First-principles data

## 6R-I2Pb, carriers: electrons
PBEsol, with the gap widened to HSE06's results
electronic permittivity with the gap widened to HSE06's: 5.4
static permittivity with the gap widened to HSE06's: 17.3